A sheet of WMoSSe3 (space group P21/m) (1 layer) was studied in HSE06+D3, where its computed minimum direct band gap equals 2.168 eV.